BaCa2Mg2Sn2 (R-3m), (10-11) surface, 13.0 Å film by HISS (remark: doubtful: it includes the strain energy of another functional's geometry) → specific surface energy 0.8 J m-2
HgZnSeTe (P3m1), (11-20) surface, 6.4 Å film by HSE06 → calculated bandgap 2.1 eV
Ag₂Cu₅ (R3̄m) by MACE-MPA-0 (machine-learned potential) → Voigt–Reuss–Hill shear modulus 37.04 GPa, polycrystalline Young's modulus (Hill) 100.2 GPa, second-order elastic constant C11 183.8 GPa, second-order elastic constant C12 92.74 GPa, second-order elastic constant C13 71.55 GPa, second-order elastic constant C33 180.3 GPa
HfS₂Cl₂ (C2/m) by HSE06+D3 → calculated lowest direct bandgap 2.643 eV
ordered Hf₀.₅Zr₀.₅S₀.₇₅Se₁.₂₅ (Pm), Ta_Zr (next to 1 S and 5 Se), on 1 of 4 sublattice sites by r2SCAN+D3(BJ)-ATM → energy of substitution 2.1 eV
CoNi5Al9 (R3) by PET-OMat-S (machine-learned potential) → volume 14 Å³ per atom
Y₆CoCu₅(001) (Immm), 14.4-Å-thick slab by MACE-MPA-0 (machine-learned potential) → specific surface energy 1.0 J m-2
Zr3InB (Pm-3m) by r2SCAN+SOC → formation enthalpy -0.5 eV atom⁻¹
bulk Janus 2H-MoSSe, isolated sheet, 3 ML by r2SCAN+D3(BJ) (remark: doubtful) → electron affinity (EA) 5.8 eV
YAgAl (P-62m) by LDA (remark: doubtful: it includes the strain energy of another functional's geometry) → formation enthalpy -0.5 eV atom⁻¹
MnSbTe, sheet by r²SCAN (remark: doubtful) → electron work function 4.9 eV
La₂NiCuGe₄ (C2), Ga_Ge (site 2 of 4), on 1 of 16 sublattice sites by r²SCAN → electronic density of states near the Fermi level (within about 0.4 eV) 0.350 states/eV per atom
ordered Sn₀.₃₇₅Ge₀.₆₂₅ (Cm), Sb_Sn (site 3 of 3), on 1 of 12 sublattice sites by r²SCAN (remark: doubtful) → energy of substitution 0.5 eV
TaW₄Mo₃ (Pmmm), Mo_Ta×, supercell of 32 atoms by r²SCAN → electronic density of states near the Fermi level (within about 0.4 eV) 0.428 states/eV per atom
AcFBrI (R3m), isolated sheet, 2 ML by rVV10 (remark: doubtful) → ionization potential 6.6 eV
Sc₄Pd₂NiZn (R3̄m) by r²SCAN → electronic density of states near the Fermi level (within about 0.4 eV) 0.666 states/eV per atom
Cs2IrCl4Br2 (I4/mmm), (100) surface, 3.7 Å film by r²SCAN → mean NN distance 2.624 Å, slab thickness d between the centres of the outermost atoms 3.308 Å, shortest interatomic contact 2.351 Å
HfCrP (Pnma) by HSE06 → calculated bandgap 0.0 eV
CaBSi (P-6m2), (11-20) surface, 10.6 Å film by PBEsol → electron work function 3.5 eV
Bi₂AsS (R3̄m) by TM → electronic density of states near the Fermi level (within about 0.2 eV) 0.491 states/eV per atom, Fermi-surface average of vF 8.009 10⁵ m/s
MgLaRhSi₂(100) (I4̄m2), 6.2-Å-thick slab by r²SCAN → mean NN distance 2.603 Å, slab thickness d between the centres of the outermost atoms 4.620 Å, shortest interatomic contact 2.415 Å
Sr₂CuO₃ (Immm), Sb_Cu, on 1 of 5 sublattice sites by r²SCAN (remark: doubtful) → energy of substitution 0.3 eV
L12 TaRh₃, Al_Rh, 8.33% Al substitution by PBEsol → electronic density of states near the Fermi level (within about 0.4 eV) 0.507 states/eV per atom
ordered Sc₂Hf₁.₅Zr₁.₅Co₂ (P1̄) by r2SCAN+rVV10 (remark: doubtful: it includes the strain energy of another functional's geometry) → alloy formation enthalpy from the C2/m parent compounds Sc₂Zr₃Co₂ and Sc₂Hf₃Co₂ 1.075 meV/atom